* Ag2 Mn2 Ni1 O6 [R3], under an applied pressure of 2 GPa: evGW@r2SCAN calculated band gap 3.4 eV
* Li6PO5I [F-43m]: HSE06 calculated band gap 6.9 eV
* copper indium sulfide (CuInS2) [P1]: HSE06 calculated band gap 0.5 eV; vs experiment: CuInS2 (chalcopyrite, I-42d): band gap 1.5 eV (298 K)
* PdPtFe6 [P-6m2]: HSEsol calculated band gap 0.0 eV
* La1 N2 O1 Ta1 [Fmmm], initially C2/m: HSEsol calculated band gap 1.6 eV; vs experiment: La1 N2 O1 Ta1 (perovskite): optical gap 2.0 eV (powder, from absorption onset wavelength, diffuse reflectance)
* nickel diselenide (NiSe2) [C2/m], (001)-plane biaxial strain: +3.6%, cell clamped out of plane: HSE12 calculated band gap 0.0 eV
* YZr2Co3 [P4/mmm]: MS2 calculated band gap 0.0 eV
* ordered Ge0.25Sn0.75S1.5Te0.5 [P3m1]: HSE06+D3(BJ) calculated band gap 0.0 eV
* tetragonal calcium titanate [I4/mcm], +2.4% [100] uniaxial strain: r²SCAN calculated band gap 2.7 eV; vs experiment: unstrained CaTiO3 (perovskite, Pnma): band gap 3.49 eV (commercial sample)
* F1 Ge1 Sr1 [R-3m]: HSE06 calculated band gap 1.1 eV
* Au1 In1 Se3 Zn1 [P1]: HSE06 calculated band gap 0.2 eV
* Fe1 Pd1 Sb2 Ti2 [I-42d], under an applied pressure of 10 GPa: HSE06 calculated band gap 1.2 eV
* In6WO12 [R-3], +3.6% uniaxial strain along [0001], other dimensions held: HSE06@PBE calculated band gap 3.2 eV
* CH6N3O4Re [P-1]: HSE06+D3(BJ) calculated band gap 4.8 eV
* Co1 Cu1 Ru1 Ti1 [Pmmm]: BLYP calculated band gap 0.0 eV
* Ti2Cu3Ag3 [Pmm2], +2.4% biaxial strain in the (001) plane, other dimensions held: PBEsol calculated band gap 0.0 eV
* YS2 [P42/mnm]: SCAN calculated band gap 0.0 eV
* C2H6IN [Pbca]: HSE06+D3 calculated band gap 3.4 eV
* Co2 Fe2 Pd1 [C2/m]: r²SCAN calculated band gap 0.0 eV
* Br6 Sb1 Sn1 Tl1 [P312], biaxially strained by -1.2% in the (0001) plane: r2SCAN+rVV10 calculated band gap 2.3 eV
* copper indium diselenide (CuInSe2) [R3m]: r²SCAN calculated band gap 0.0 eV; vs experiment: CuInSe2 (phase not stated): band gap 1.01 eV (300 K, slightly Cu-poor, about 23% Cu)
* B1 Ga1 N2 [P-4m2], -1% [110] uniaxial strain: r²SCAN calculated band gap 3.5 eV
* ordered K0.25Na0.75I [Cmmm]: HSE06 calculated band gap 4.6 eV
* C1 Mg1 Zr3 [Pm-3m]: HSE06 calculated band gap 0.0 eV